First-principles data

Task: estimate the r²SCAN result for Li5YS4 [P21/m, monoclinic].
Answer: ΔH_f -1.7 eV per atom

Task: estimate the r2SCAN+rVV10 result for K2TiAt6 [P21/c] (no spin).
Answer: ΔH_f -1.0 eV per atom

Q: What does r²SCAN give for La2NBr3 [Ibam]?
A: The ΔH_f is -2.2 eV per atom.

Q: What does r²SCAN give for Rb2NaOsO6 [Cc, monoclinic]?
A: The ΔH_f is -1.4 eV per atom.

Task: estimate the r2SCAN+rVV10 result for LuYI3Cl3 [C2, monoclinic].
Answer: ΔH_f -2.1 eV per atom

Q: What does r²SCAN give for Ba6MnHg2Ge [P4/nmm]?
A: The ΔH_f is -0.4 eV per atom.

Task: estimate the r²SCAN result for BaCu3InS4 [Ama2, orthorhombic].
Answer: ΔH_f -0.9 eV per atom

Q: What does r2SCANh give for CaMg2Bi2 [P-3m1, trigonal]?
A: The ΔH_f is -0.7 eV per atom.

Q: What does r²SCAN give for SrPbLuTaO6 [R3]?
A: The ΔH_f is -3.0 eV per atom.

Experiment gives SrTiO3 (perovskite, Pm-3m) a formation enthalpy of -397 kcal/mol, or -3.44 eV/atom (298 K).
Q: What does GGA-PBE give for STO [Imma, orthorhombic]?
A: The ΔH_f is -3.1 eV per atom.

Task: estimate the r2SCAN+D4 result for ScSbO3 [P63mc, hexagonal].
Answer: ΔH_f -2.5 eV per atom

Q: What does r2SCAN+rVV10 give for ordered ZrBr1.5Cl0.5 [Pm, monoclinic]?
A: The ΔH_f is -1.6 eV per atom.

Task: estimate the r2SCAN+U result for Cs2MgMnF6 [R-3m, rhombohedral].
Answer: ΔH_f -3.3 eV per atom

Task: estimate the r²SCAN result for CsCo2O(BO3) [P-62c].
Answer: ΔH_f -1.7 eV per atom

Task: estimate the r²SCAN result for Zn2Os(CN)6 [P-31m, trigonal].
Answer: ΔH_f 0.1 eV per atom

Task: estimate the GGA-PBE result for CsFe2P2 [I4/mmm, tetragonal].
Answer: ΔH_f -0.5 eV per atom

Task: estimate the r²SCAN result for Cs3GaPb4 [Cmc21, orthorhombic].
Answer: ΔH_f -0.3 eV per atom

When VO (NaCl type, Fm-3m) is measured, the formation enthalpy is -431 kJ/mol.
Task: estimate the HSE result for vanadium monoxide [P-62m, hexagonal].
Answer: ΔH_f -2.2 eV per atom

Experimentally, InI (Cmcm) has a formation enthalpy of -27.8 kcal/mol (298 K).
Q: What does GGA-PBE give for indium(I) iodide [Cmcm, orthorhombic]?
A: The ΔH_f is -0.5 eV per atom.

Task: estimate the r²SCAN result for LiIr2B2 [I4/mmm, tetragonal].
Answer: ΔH_f -0.4 eV per atom

Q: What does r²SCAN give for BaCdAu2(CN)6 [P1, triclinic]?
A: The ΔH_f is 0.0 eV per atom.

Task: estimate the r2SCAN+rVV10 result for KSc2InSe4 [P63/mmc].
Answer: ΔH_f -1.6 eV per atom

Q: What does r2SCAN+rVV10 give for CrAt3 [P-31c, trigonal]?
A: The ΔH_f is -0.4 eV per atom.

In experiments on LiNbO3 (hexagonal, R3c), the formation enthalpy is -1365.2 kJ/mol (298 K).
Q: What does r²SCAN give for LN [Cm, monoclinic]?
A: The ΔH_f is -2.7 eV per atom.